Simulation summary

[DFT (r2SCAN)] Zn substituted for Al at the (211) twin boundary of θ-phase CuAl2, Al substitutional site, 1.5 Å off the boundary plane, 1 solute/0.74 nm² (remark: not checked against measurements): E_seg vs. substitutional solute in bulk CuAl2 (E_seg < 0: segregation favored) = -0.17 eV